Relaxed structures from a DFT study of O on Se's site beside O on Se's site in the same plane in free-standing monolayer 2H-MoSe2

They can include metastable forms and reference structures, such as a clean host or a free molecule. Learned potentials proposed many of the starting structures, and made any amorphous part.

A slab (Mo36O2Se70, charge +2), relaxed in r2SCAN+rVV10:
108
Lattice="19.822 0 0 -9.911 17.1663 0 0 0 19" pbc="T T F"
Se -0.017 1.903 7.66
Se -1.665 4.766 7.653
Se 3.305 1.924 7.92
Se 16.542 1.915 7.887
Se 1.661 4.767 7.885
Se 14.861 4.782 7.931
Se -3.311 7.613 7.932
Se 0.006 7.625 7.911
Se -8.272 16.207 7.934
Se 8.273 16.212 7.933
Se 6.614 1.912 7.994
Se 9.91 1.913 8.012
Se 13.221 1.916 7.976
Se 4.95 4.774 7.99
Se 8.261 4.78 8.024
Se 11.568 4.771 8.008
Se 3.314 7.628 7.988
Se 6.613 7.627 8.027
Se 9.904 7.629 8.03
Se 13.204 7.636 7.995
Se -4.964 10.482 7.998
Se -1.65 10.5 7.971
Se 1.662 10.482 7.996
Se 4.957 10.485 8.023
Se 8.259 10.49 8.029
Se 11.562 10.485 8.018
Se -3.3 13.349 7.995
Se 6.619 13.348 8.012
Se 9.904 13.339 7.997
Se -6.612 13.354 7.999
Se 0.002 13.352 8.002
Se 3.312 13.353 8.012
Se -4.954 16.208 7.97
Se -1.646 16.221 8.003
Se 1.66 16.212 8.003
Se 4.958 16.211 7.975
Mo -1.552 2.943 9.407
Mo -0.003 0.138 9.505
Mo 1.506 2.805 9.476
Mo -3.194 5.633 9.501
Mo -0.099 5.632 9.464
Mo 3.276 0.029 9.588
Mo 6.585 0.002 9.647
Mo 13.239 0.022 9.643
Mo 16.552 0.035 9.589
Mo 4.933 2.858 9.629
Mo 14.935 2.872 9.583
Mo 3.257 5.708 9.622
Mo 13.25 5.729 9.641
Mo -4.931 8.547 9.635
Mo 1.627 8.539 9.625
Mo -1.648 8.553 9.589
Mo -3.307 11.429 9.646
Mo 0.005 11.427 9.647
Mo -4.955 14.311 9.648
Mo 11.536 14.327 9.636
Mo 8.278 14.351 9.644
Mo 9.924 0.002 9.664
Mo 8.252 2.871 9.67
Mo 11.579 2.861 9.659
Mo 6.583 5.712 9.677
Mo 9.928 5.717 9.683
Mo 4.951 8.566 9.676
Mo 8.257 8.59 9.693
Mo 11.565 8.577 9.678
Mo 3.301 11.444 9.67
Mo 6.604 11.446 9.683
Mo 9.919 11.447 9.678
Mo -6.607 11.452 9.665
Mo -1.654 14.311 9.658
Mo 1.653 14.303 9.665
Mo 4.978 14.318 9.659
O -0.053 1.981 10.469
O -1.611 4.697 10.47
Se 3.169 1.941 11.216
Se 16.702 2.008 11.183
Se 1.48 4.673 11.185
Se 14.998 4.764 11.238
Se -3.241 7.509 11.232
Se -0.051 7.492 11.218
Se -8.327 16.317 11.234
Se 8.322 16.338 11.244
Se 6.571 1.908 11.308
Se 9.92 1.912 11.322
Se 13.289 1.937 11.283
Se 4.889 4.749 11.302
Se 8.254 4.768 11.335
Se 11.612 4.763 11.321
Se 3.259 7.59 11.303
Se 6.594 7.617 11.343
Se 9.919 7.625 11.345
Se 13.25 7.616 11.314
Se -1.65 10.44 11.284
Se 1.637 10.446 11.303
Se -4.942 10.46 11.305
Se 4.943 10.484 11.336
Se 8.262 10.504 11.347
Se 11.577 10.493 11.336
Se -3.308 13.342 11.308
Se -0.005 13.338 11.314
Se -6.622 13.384 11.306
Se 3.315 13.363 11.322
Se 6.632 13.387 11.318
Se 9.911 13.387 11.315
Se -5.005 16.236 11.286
Se -1.661 16.222 11.312
Se 1.679 16.222 11.314
Se 5.008 16.261 11.287

A slab (Mo36O2Se70, charge +2, net moment 2 μB), relaxed in r2SCAN+rVV10:
108
Lattice="19.822 0 0 -9.911 17.1663 0 0 0 19" pbc="T T F"
Se -0.009 1.901 7.656
Se -1.661 4.759 7.657
Se 3.311 1.914 7.914
Se 16.533 1.916 7.893
Se 1.655 4.771 7.881
Se 14.868 4.782 7.939
Se -3.315 7.617 7.939
Se 0.013 7.63 7.916
Se -8.277 16.209 7.938
Se 8.271 16.203 7.94
Se 6.608 1.914 7.994
Se 9.914 1.916 8.011
Se 13.217 1.906 7.978
Se 4.957 4.78 7.991
Se 8.26 4.772 8.023
Se 11.562 4.774 8.011
Se 3.313 7.621 7.99
Se 6.607 7.63 8.024
Se 9.908 7.631 8.028
Se 13.206 7.628 7.995
Se -4.958 10.489 7.998
Se -1.649 10.497 7.967
Se 1.657 10.49 7.994
Se 4.963 10.488 8.023
Se 8.259 10.484 8.029
Se 11.555 10.486 8.017
Se -6.612 13.346 7.996
Se 3.313 13.346 8.011
Se 6.61 13.349 8.01
Se 9.909 13.343 7.995
Se -3.305 13.352 7.995
Se 0.008 13.356 8.002
Se -4.945 16.211 7.97
Se -1.645 16.213 8.002
Se 1.653 16.214 8.005
Se 4.959 16.214 7.975
Mo -1.542 2.918 9.41
Mo -0.012 0.149 9.509
Mo 1.527 2.815 9.466
Mo -3.178 5.638 9.509
Mo -0.107 5.634 9.469
Mo 3.277 0.016 9.587
Mo 6.599 0.005 9.647
Mo 13.238 0.008 9.645
Mo 16.556 0.039 9.588
Mo 4.919 2.865 9.625
Mo 14.917 2.874 9.589
Mo 3.252 5.689 9.62
Mo 13.251 5.717 9.644
Mo -1.647 8.551 9.587
Mo 1.641 8.553 9.626
Mo 14.877 8.559 9.635
Mo -3.293 11.433 9.646
Mo -0.005 11.432 9.647
Mo -8.271 14.329 9.635
Mo -4.964 14.316 9.646
Mo 8.274 14.331 9.644
Mo 9.914 0.008 9.664
Mo 8.251 2.858 9.67
Mo 11.587 2.863 9.659
Mo 6.594 5.719 9.675
Mo 9.917 5.724 9.682
Mo 4.942 8.571 9.675
Mo 8.255 8.578 9.691
Mo 11.575 8.578 9.677
Mo 3.301 11.434 9.67
Mo 13.212 11.441 9.664
Mo 6.614 11.45 9.682
Mo 9.911 11.455 9.677
Mo -1.655 14.3 9.657
Mo 1.663 14.306 9.664
Mo 4.968 14.326 9.659
O -0.044 1.981 10.462
O -1.611 4.689 10.462
Se 3.169 1.933 11.214
Se 16.691 2.007 11.183
Se 1.477 4.666 11.185
Se 14.998 4.762 11.241
Se -3.247 7.52 11.228
Se -0.04 7.499 11.214
Se -8.326 16.317 11.229
Se 8.32 16.325 11.239
Se 6.563 1.911 11.306
Se 9.924 1.914 11.323
Se 13.283 1.925 11.288
Se 4.896 4.752 11.299
Se 8.251 4.761 11.334
Se 11.603 4.766 11.319
Se 3.259 7.582 11.299
Se 6.588 7.619 11.343
Se 9.922 7.628 11.344
Se 13.25 7.612 11.316
Se -1.649 10.438 11.287
Se -4.937 10.467 11.304
Se 1.632 10.453 11.306
Se 4.949 10.486 11.335
Se 8.263 10.497 11.344
Se 11.57 10.495 11.334
Se -3.314 13.347 11.307
Se 0.001 13.341 11.313
Se -6.619 13.375 11.305
Se 3.316 13.355 11.322
Se 6.624 13.388 11.32
Se 9.917 13.39 11.315
Se -4.996 16.241 11.284
Se -1.661 16.214 11.313
Se 1.67 16.224 11.314
Se 5.009 16.261 11.289

A slab (Mo36O2Se70), relaxed in r2SCAN+rVV10:
108
Lattice="19.822 0 0 -9.911 17.1663 0 0 0 19" pbc="T T F"
Se -0.015 1.902 7.666
Se -1.663 4.757 7.667
Se 3.301 1.919 7.916
Se 16.536 1.917 7.881
Se 1.651 4.768 7.886
Se 14.871 4.783 7.934
Se -3.313 7.608 7.939
Se 0.009 7.62 7.917
Se -8.281 16.214 7.939
Se 8.275 16.208 7.935
Se 6.604 1.916 7.993
Se 9.915 1.915 8.008
Se 13.224 1.913 7.974
Se 4.95 4.778 7.985
Se 8.258 4.774 8.018
Se 11.568 4.774 8.005
Se 3.309 7.619 7.986
Se 6.607 7.629 8.02
Se 9.908 7.629 8.022
Se 13.207 7.63 7.993
Se -4.96 10.482 7.995
Se -1.651 10.492 7.971
Se 1.658 10.482 7.993
Se 4.96 10.486 8.018
Se 8.258 10.487 8.023
Se 11.559 10.488 8.015
Se -3.305 13.35 7.995
Se 9.908 13.343 7.993
Se -6.616 13.351 7.995
Se 0.006 13.352 8
Se 3.313 13.35 8.008
Se 6.615 13.352 8.005
Se -4.953 16.211 7.97
Se -1.648 16.216 7.999
Se 1.659 16.216 8.001
Se 4.966 16.217 7.974
Mo -1.554 2.917 9.403
Mo -0.017 0.151 9.511
Mo 1.519 2.812 9.473
Mo -3.182 5.63 9.51
Mo -0.108 5.63 9.474
Mo 3.274 0.021 9.588
Mo 6.593 0.005 9.643
Mo 13.242 0.015 9.64
Mo 16.564 0.044 9.584
Mo 4.915 2.868 9.623
Mo 14.928 2.878 9.583
Mo 3.254 5.693 9.619
Mo 13.251 5.721 9.639
Mo -1.647 8.545 9.588
Mo 1.637 8.544 9.624
Mo 14.88 8.553 9.634
Mo -3.301 11.43 9.643
Mo -0.002 11.428 9.644
Mo -4.966 14.314 9.643
Mo 8.277 14.335 9.64
Mo 11.543 14.331 9.634
Mo 9.917 0.005 9.658
Mo 8.252 2.862 9.663
Mo 11.588 2.865 9.653
Mo 6.589 5.717 9.668
Mo 9.92 5.72 9.674
Mo 4.943 8.57 9.668
Mo 8.257 8.581 9.682
Mo 11.57 8.579 9.671
Mo -6.606 11.444 9.66
Mo 3.302 11.436 9.664
Mo 6.61 11.452 9.675
Mo 9.912 11.451 9.671
Mo -1.653 14.304 9.653
Mo 1.659 14.307 9.658
Mo 4.973 14.324 9.654
O -0.046 1.981 10.487
O -1.611 4.691 10.487
Se 3.163 1.937 11.217
Se 16.704 2.014 11.189
Se 1.479 4.667 11.19
Se 14.998 4.762 11.241
Se -3.246 7.512 11.233
Se -0.044 7.492 11.218
Se -8.331 16.321 11.233
Se 8.32 16.329 11.24
Se 6.563 1.913 11.297
Se 9.925 1.913 11.312
Se 13.291 1.933 11.279
Se 4.894 4.752 11.296
Se 8.251 4.763 11.324
Se 11.606 4.767 11.312
Se 3.259 7.583 11.296
Se 6.591 7.619 11.332
Se 9.919 7.625 11.334
Se 13.247 7.613 11.309
Se -1.651 10.436 11.279
Se 1.635 10.448 11.298
Se -4.94 10.462 11.302
Se 4.947 10.485 11.325
Se 8.26 10.499 11.334
Se 11.572 10.495 11.325
Se -3.312 13.346 11.299
Se 0 13.339 11.305
Se -6.624 13.379 11.301
Se 3.316 13.36 11.312
Se 6.628 13.389 11.313
Se 9.914 13.387 11.31
Se -5.001 16.24 11.28
Se -1.662 16.218 11.305
Se 1.676 16.226 11.305
Se 5.017 16.266 11.28

A slab (Mo36O2Se70, charge +1, net moment 1 μB), relaxed in r2SCAN+rVV10:
108
Lattice="19.822 0 0 -9.911 17.1663 0 0 0 19" pbc="T T F"
Se -0.016 1.902 7.659
Se -1.664 4.762 7.656
Se 3.303 1.921 7.918
Se 16.538 1.916 7.878
Se 1.657 4.767 7.883
Se 14.866 4.784 7.93
Se -3.312 7.611 7.933
Se 0.008 7.623 7.913
Se -8.277 16.21 7.935
Se 8.274 16.208 7.93
Se 6.609 1.914 7.995
Se 9.912 1.915 8.012
Se 13.222 1.914 7.972
Se 4.951 4.777 7.989
Se 8.26 4.777 8.024
Se 11.567 4.772 8.008
Se 3.313 7.623 7.988
Se 6.61 7.628 8.028
Se 9.906 7.63 8.03
Se 13.206 7.634 7.995
Se -4.962 10.483 7.997
Se -1.65 10.496 7.972
Se 1.66 10.482 7.996
Se 4.959 10.486 8.024
Se 8.259 10.488 8.029
Se 11.56 10.486 8.019
Se -3.303 13.349 7.997
Se 6.617 13.349 8.009
Se 9.907 13.341 7.995
Se -6.613 13.352 7.998
Se 0.004 13.352 8.003
Se 3.313 13.351 8.012
Se -4.953 16.21 7.971
Se -1.647 16.219 8.004
Se 1.659 16.213 8.004
Se 4.961 16.214 7.974
Mo -1.553 2.928 9.398
Mo -0.011 0.145 9.504
Mo 1.511 2.809 9.472
Mo -3.186 5.632 9.502
Mo -0.105 5.63 9.466
Mo 3.274 0.024 9.588
Mo 6.589 0.003 9.647
Mo 13.241 0.019 9.641
Mo 16.56 0.041 9.582
Mo 4.923 2.863 9.627
Mo 14.931 2.875 9.58
Mo 3.256 5.7 9.621
Mo 13.25 5.725 9.64
Mo -1.649 8.547 9.587
Mo 1.633 8.541 9.625
Mo -4.937 8.55 9.634
Mo -3.303 11.429 9.646
Mo 0.002 11.427 9.647
Mo -4.96 14.314 9.647
Mo 8.278 14.343 9.641
Mo 11.54 14.33 9.635
Mo 9.921 0.004 9.664
Mo 8.251 2.867 9.67
Mo 11.586 2.863 9.657
Mo 6.587 5.714 9.676
Mo 9.924 5.719 9.682
Mo 4.946 8.568 9.675
Mo 8.257 8.585 9.692
Mo 11.569 8.578 9.677
Mo -6.607 11.447 9.665
Mo 3.301 11.439 9.67
Mo 6.609 11.449 9.682
Mo 9.915 11.45 9.677
Mo -1.654 14.307 9.658
Mo 1.657 14.305 9.664
Mo 4.976 14.322 9.657
O -0.051 1.982 10.477
O -1.611 4.693 10.476
Se 3.163 1.94 11.216
Se 16.707 2.013 11.182
Se 1.477 4.668 11.186
Se 15 4.763 11.237
Se -3.243 7.508 11.232
Se -0.048 7.489 11.216
Se -8.332 16.32 11.233
Se 8.322 16.336 11.24
Se 6.565 1.91 11.305
Se 9.924 1.913 11.319
Se 13.294 1.936 11.281
Se 4.889 4.751 11.301
Se 8.253 4.766 11.334
Se 11.611 4.764 11.318
Se 3.258 7.585 11.302
Se 6.592 7.617 11.341
Se 9.92 7.625 11.343
Se 13.251 7.613 11.313
Se -1.65 10.436 11.282
Se 1.635 10.445 11.303
Se -4.941 10.46 11.305
Se 4.945 10.485 11.333
Se 8.262 10.502 11.344
Se 11.574 10.494 11.334
Se -3.311 13.343 11.306
Se -0.003 13.338 11.311
Se -6.623 13.382 11.304
Se 3.317 13.362 11.319
Se 6.631 13.39 11.317
Se 9.912 13.389 11.314
Se -5.005 16.239 11.284
Se -1.662 16.22 11.311
Se 1.68 16.225 11.311
Se 5.015 16.266 11.282

A slab (Mo36O2Se70, charge +2, net moment 2 μB), relaxed in HSE06:
108
Lattice="19.6876 0 0 -9.8438 17.05 0 0 0 19" pbc="T T F"
Se -0.008 1.895 7.676
Se -1.646 4.73 7.673
Se 3.29 1.903 7.914
Se 16.424 1.904 7.924
Se 1.646 4.739 7.878
Se 14.768 4.746 7.942
Se -3.293 7.566 7.937
Se 0.014 7.581 7.912
Se -8.219 16.099 7.937
Se 8.213 16.099 7.947
Se 6.563 1.902 7.99
Se 9.845 1.905 8.009
Se 13.124 1.892 7.981
Se 4.922 4.749 7.986
Se 8.205 4.741 8.02
Se 11.485 4.741 8.01
Se 3.292 7.569 7.984
Se 6.562 7.578 8.019
Se 9.841 7.58 8.024
Se 13.116 7.575 7.99
Se -4.926 10.417 7.992
Se -1.637 10.427 7.963
Se 1.647 10.417 7.991
Se 4.929 10.417 8.018
Se 8.203 10.413 8.024
Se 11.476 10.415 8.013
Se -6.567 13.256 7.992
Se -3.283 13.261 7.99
Se 0.007 13.265 7.999
Se 3.29 13.255 8.01
Se 6.566 13.26 8.01
Se 9.84 13.255 7.991
Se -4.912 16.103 7.967
Se -1.634 16.105 8
Se 1.64 16.104 8.006
Se 4.919 16.101 7.978
Mo -1.52 2.918 9.441
Mo -0.003 0.139 9.511
Mo 1.524 2.799 9.465
Mo -3.165 5.606 9.507
Mo -0.095 5.604 9.463
Mo 3.256 0.017 9.58
Mo 6.552 0.007 9.638
Mo 13.144 0.007 9.642
Mo 16.43 0.027 9.596
Mo 4.889 2.849 9.616
Mo 14.808 2.853 9.594
Mo 3.227 5.653 9.61
Mo 13.162 5.682 9.637
Mo -1.637 8.496 9.578
Mo 1.633 8.492 9.615
Mo 14.774 8.501 9.624
Mo -3.272 11.355 9.634
Mo -0.004 11.354 9.637
Mo -4.93 14.22 9.635
Mo -1.645 14.203 9.647
Mo 8.22 14.237 9.638
Mo 11.47 14.229 9.625
Mo 9.845 0.01 9.656
Mo 8.193 2.84 9.661
Mo 11.504 2.843 9.653
Mo 6.549 5.681 9.664
Mo 9.85 5.687 9.672
Mo 4.91 8.513 9.664
Mo 8.199 8.52 9.679
Mo 11.496 8.519 9.666
Mo 3.278 11.355 9.66
Mo 6.569 11.371 9.672
Mo 9.844 11.379 9.666
Mo 13.122 11.363 9.652
Mo 1.65 14.206 9.656
Mo 4.932 14.226 9.653
O -0.045 1.964 10.454
O -1.602 4.662 10.454
Se 3.155 1.922 11.203
Se 16.552 1.977 11.178
Se 1.473 4.641 11.179
Se 14.892 4.736 11.236
Se -3.228 7.478 11.215
Se -0.039 7.455 11.201
Se -8.26 16.197 11.218
Se 8.263 16.209 11.234
Se 6.518 1.899 11.291
Se 9.851 1.903 11.309
Se 13.18 1.91 11.28
Se 4.862 4.723 11.283
Se 8.195 4.731 11.317
Se 11.523 4.736 11.304
Se 3.239 7.531 11.284
Se 6.544 7.568 11.325
Se 9.854 7.578 11.327
Se 13.159 7.563 11.301
Se -4.906 10.397 11.286
Se -1.638 10.37 11.27
Se 1.621 10.379 11.288
Se 4.915 10.414 11.318
Se 8.208 10.426 11.326
Se 11.491 10.423 11.315
Se -0.002 13.25 11.297
Se -6.574 13.283 11.287
Se -3.293 13.254 11.289
Se 3.291 13.26 11.307
Se 6.58 13.294 11.305
Se 9.851 13.297 11.301
Se -4.961 16.13 11.269
Se -1.652 16.105 11.296
Se 1.653 16.111 11.3
Se 4.961 16.139 11.284

A slab (Mo36O2Se70), relaxed in HSE06:
108
Lattice="19.6876 0 0 -9.8438 17.05 0 0 0 19" pbc="T T F"
Se -0.016 1.889 7.674
Se -1.652 4.724 7.675
Se 3.279 1.905 7.919
Se 16.423 1.903 7.882
Se 1.639 4.736 7.888
Se 14.769 4.751 7.936
Se -3.291 7.557 7.943
Se 0.008 7.57 7.92
Se -8.226 16.105 7.942
Se 8.218 16.097 7.936
Se 6.56 1.903 7.997
Se 9.846 1.902 8.012
Se 13.13 1.899 7.975
Se 4.918 4.746 7.988
Se 8.202 4.742 8.023
Se 11.487 4.743 8.008
Se 3.288 7.569 7.988
Se 6.563 7.578 8.025
Se 9.839 7.578 8.028
Se 13.115 7.58 7.996
Se -4.928 10.411 7.999
Se -1.641 10.422 7.975
Se 1.646 10.413 7.997
Se 4.927 10.415 8.023
Se 8.201 10.416 8.029
Se 11.48 10.417 8.019
Se -6.572 13.259 7.998
Se -3.283 13.259 8
Se 0.005 13.261 8.005
Se 3.289 13.259 8.013
Se 6.57 13.26 8.009
Se 9.841 13.251 7.996
Se -4.918 16.1 7.974
Se -1.637 16.106 8.005
Se 1.645 16.105 8.005
Se 4.929 16.104 7.975
Mo -1.547 2.895 9.401
Mo -0.019 0.148 9.507
Mo 1.51 2.794 9.47
Mo -3.162 5.592 9.507
Mo -0.106 5.593 9.471
Mo 3.253 0.02 9.584
Mo 6.548 0.005 9.64
Mo 13.151 0.014 9.635
Mo 16.449 0.041 9.577
Mo 4.882 2.849 9.619
Mo 11.508 2.846 9.649
Mo 14.823 2.858 9.577
Mo 3.233 5.655 9.613
Mo 13.16 5.684 9.634
Mo -1.638 8.488 9.585
Mo 1.627 8.486 9.619
Mo 14.777 8.494 9.63
Mo -3.28 11.352 9.64
Mo -0.003 11.35 9.641
Mo -4.933 14.216 9.64
Mo 4.938 14.226 9.649
Mo 8.222 14.238 9.635
Mo 11.464 14.233 9.629
Mo 9.849 0.005 9.656
Mo 8.195 2.843 9.661
Mo 6.544 5.679 9.665
Mo 9.851 5.682 9.672
Mo 4.91 8.512 9.665
Mo 8.2 8.523 9.681
Mo 11.49 8.521 9.669
Mo -6.562 11.366 9.657
Mo 3.279 11.358 9.661
Mo 6.565 11.374 9.673
Mo 9.844 11.374 9.669
Mo -1.642 14.207 9.651
Mo 1.647 14.21 9.656
O -0.047 1.969 10.475
O -1.6 4.658 10.476
Se 3.143 1.924 11.206
Se 16.583 1.996 11.175
Se 1.473 4.639 11.178
Se 14.893 4.729 11.228
Se -0.043 7.443 11.207
Se -3.226 7.462 11.222
Se -8.275 16.209 11.22
Se 8.261 16.217 11.228
Se 6.517 1.901 11.287
Se 9.857 1.901 11.302
Se 13.2 1.919 11.266
Se 4.86 4.721 11.284
Se 8.194 4.731 11.315
Se 11.528 4.735 11.301
Se 3.237 7.531 11.285
Se 6.545 7.568 11.323
Se 9.852 7.574 11.326
Se 13.156 7.561 11.299
Se -4.908 10.39 11.29
Se -1.641 10.366 11.27
Se 1.623 10.376 11.287
Se 4.914 10.414 11.316
Se 8.204 10.428 11.326
Se 11.493 10.424 11.316
Se -0.001 13.249 11.296
Se -6.58 13.288 11.29
Se -3.291 13.255 11.289
Se 3.293 13.269 11.302
Se 6.583 13.299 11.302
Se 9.846 13.297 11.299
Se -4.967 16.129 11.269
Se -1.652 16.108 11.295
Se 1.664 16.116 11.295
Se 4.981 16.154 11.267

A slab (Mo36O2Se70, charge -1, net moment 1 μB), relaxed in r2SCAN+rVV10:
108
Lattice="19.822 0 0 -9.911 17.1663 0 0 0 19" pbc="T T F"
Se -0.013 1.902 7.658
Se -1.663 4.761 7.658
Se 3.306 1.919 7.921
Se 16.534 1.917 7.876
Se 1.658 4.772 7.886
Se 14.867 4.784 7.937
Se -3.313 7.612 7.943
Se 0.012 7.625 7.921
Se -8.279 16.212 7.943
Se 8.274 16.204 7.937
Se 6.608 1.916 8.002
Se 9.914 1.914 8.018
Se 13.22 1.912 7.979
Se 4.954 4.779 7.994
Se 8.26 4.773 8.031
Se 11.566 4.774 8.013
Se 3.312 7.622 7.995
Se 6.609 7.63 8.034
Se 9.907 7.63 8.036
Se 13.205 7.632 8.002
Se -4.959 10.485 8.003
Se -1.65 10.494 7.979
Se 1.66 10.486 8.002
Se 4.96 10.487 8.03
Se 8.258 10.486 8.036
Se 11.561 10.488 8.025
Se -6.613 13.35 8.003
Se 3.311 13.35 8.018
Se 9.909 13.341 8
Se -3.303 13.351 8.005
Se 0.006 13.353 8.01
Se 6.614 13.35 8.012
Se -4.951 16.211 7.978
Se -1.647 16.216 8.01
Se 1.658 16.216 8.01
Se 4.963 16.215 7.979
Mo -1.553 2.918 9.392
Mo -0.016 0.156 9.506
Mo 1.517 2.812 9.469
Mo -3.177 5.63 9.507
Mo -0.11 5.63 9.469
Mo 3.273 0.023 9.59
Mo 13.243 0.015 9.644
Mo 16.562 0.048 9.581
Mo 4.92 2.868 9.629
Mo 14.93 2.875 9.582
Mo 3.257 5.695 9.623
Mo 13.248 5.722 9.643
Mo -1.647 8.544 9.59
Mo 1.64 8.548 9.629
Mo -4.941 8.556 9.639
Mo -3.3 11.431 9.65
Mo -4.965 14.314 9.65
Mo 8.276 14.332 9.642
Mo 11.546 14.329 9.638
Mo 6.594 0.006 9.65
Mo 9.917 0.004 9.666
Mo 8.254 2.861 9.672
Mo 11.587 2.866 9.659
Mo 6.59 5.716 9.678
Mo 9.922 5.72 9.684
Mo 4.942 8.57 9.678
Mo 8.258 8.582 9.693
Mo 11.571 8.58 9.68
Mo -6.604 11.445 9.667
Mo -0.001 11.429 9.651
Mo 3.301 11.438 9.672
Mo 6.611 11.454 9.684
Mo 9.913 11.451 9.679
Mo -1.652 14.305 9.661
Mo 1.659 14.307 9.666
Mo 4.973 14.323 9.659
O -0.048 1.984 10.477
O -1.611 4.689 10.477
Se 3.16 1.94 11.214
Se 16.711 2.018 11.181
Se 1.478 4.667 11.184
Se 15.001 4.763 11.235
Se -3.244 7.508 11.23
Se -0.043 7.488 11.215
Se -8.335 16.323 11.229
Se 8.322 16.33 11.234
Se 6.563 1.913 11.303
Se 9.926 1.913 11.318
Se 13.295 1.934 11.279
Se 4.892 4.752 11.301
Se 8.252 4.762 11.332
Se 11.61 4.766 11.318
Se 3.258 7.581 11.301
Se 6.591 7.62 11.34
Se 9.921 7.626 11.342
Se 13.25 7.611 11.312
Se -1.65 10.432 11.282
Se 1.635 10.449 11.304
Se -4.938 10.462 11.306
Se 4.947 10.487 11.332
Se 8.262 10.5 11.341
Se 11.575 10.496 11.331
Se -3.312 13.346 11.304
Se 0 13.339 11.312
Se -6.623 13.379 11.305
Se 3.317 13.361 11.318
Se 6.629 13.392 11.317
Se 9.913 13.39 11.312
Se -5.005 16.243 11.282
Se -1.662 16.218 11.311
Se 1.679 16.228 11.31
Se 5.02 16.269 11.279

A slab (Mo36O2Se70, charge -2), relaxed in r2SCAN+rVV10:
108
Lattice="19.822 0 0 -9.911 17.1663 0 0 0 19" pbc="T T F"
Se -0.011 1.901 7.654
Se -1.663 4.763 7.653
Se 3.309 1.92 7.921
Se 16.533 1.916 7.878
Se 1.66 4.774 7.884
Se 14.865 4.786 7.939
Se -3.315 7.615 7.944
Se 0.014 7.628 7.921
Se -8.278 16.211 7.945
Se 8.273 16.203 7.94
Se 6.61 1.916 8.006
Se 9.915 1.915 8.025
Se 13.22 1.913 7.984
Se 4.955 4.781 8
Se 8.26 4.775 8.038
Se 11.564 4.775 8.02
Se 3.314 7.624 7.999
Se 6.61 7.632 8.042
Se 9.907 7.631 8.045
Se 13.204 7.635 8.008
Se -4.959 10.488 8.007
Se -1.649 10.498 7.982
Se 1.661 10.489 8.006
Se 4.961 10.489 8.038
Se 8.258 10.487 8.045
Se 11.561 10.49 8.034
Se 9.91 13.34 8.008
Se -6.612 13.351 8.007
Se -3.301 13.354 8.009
Se 0.007 13.355 8.014
Se 3.312 13.352 8.025
Se 6.614 13.35 8.02
Se -4.948 16.212 7.982
Se -1.646 16.218 8.014
Se 1.658 16.217 8.016
Se 4.963 16.215 7.984
Mo -1.55 2.921 9.387
Mo -0.016 0.157 9.504
Mo 1.518 2.815 9.463
Mo -3.176 5.631 9.503
Mo -0.108 5.63 9.463
Mo 3.274 0.024 9.588
Mo 13.243 0.016 9.646
Mo 16.564 0.048 9.582
Mo 4.922 2.867 9.63
Mo 14.93 2.877 9.582
Mo 3.255 5.695 9.624
Mo 13.247 5.722 9.646
Mo -1.646 8.547 9.588
Mo -4.94 8.559 9.641
Mo 1.64 8.551 9.629
Mo -8.273 14.33 9.641
Mo 8.275 14.334 9.647
Mo 6.597 0.007 9.652
Mo 9.917 0.005 9.67
Mo 8.253 2.861 9.677
Mo 11.589 2.867 9.663
Mo 6.59 5.717 9.683
Mo 9.922 5.721 9.69
Mo 4.942 8.571 9.683
Mo 8.259 8.584 9.701
Mo 11.57 8.581 9.686
Mo -6.601 11.448 9.672
Mo -3.3 11.433 9.651
Mo 0.001 11.432 9.652
Mo 3.3 11.44 9.677
Mo 6.611 11.455 9.69
Mo 9.913 11.452 9.686
Mo -4.964 14.314 9.651
Mo -1.65 14.307 9.663
Mo 1.658 14.309 9.67
Mo 4.974 14.326 9.663
O -0.047 1.985 10.468
O -1.61 4.691 10.468
Se 3.159 1.942 11.209
Se 16.713 2.021 11.176
Se 1.476 4.667 11.18
Se 15.003 4.765 11.232
Se -3.244 7.508 11.226
Se -0.043 7.487 11.209
Se -8.334 16.326 11.226
Se 8.324 16.334 11.232
Se 6.563 1.913 11.304
Se 9.928 1.914 11.32
Se 13.298 1.936 11.279
Se 4.89 4.751 11.299
Se 8.252 4.763 11.335
Se 11.61 4.767 11.32
Se 3.256 7.583 11.299
Se 6.59 7.62 11.343
Se 9.922 7.627 11.347
Se 13.252 7.613 11.313
Se -1.649 10.434 11.28
Se 1.634 10.45 11.304
Se -4.936 10.464 11.307
Se 4.946 10.487 11.335
Se 8.262 10.503 11.346
Se 11.576 10.498 11.334
Se -3.311 13.348 11.304
Se 0 13.34 11.313
Se -6.621 13.382 11.307
Se 3.317 13.364 11.32
Se 6.629 13.394 11.32
Se 9.915 13.393 11.314
Se -5.004 16.244 11.28
Se -1.662 16.219 11.313
Se 1.68 16.229 11.312
Se 5.021 16.271 11.279
